CsVAs2O7 (space group C2), +1.5% biaxial strain in the (010) plane by hybrid DFT (HSE06) -> largest on-site spin moment 1.875 Bohr magnetons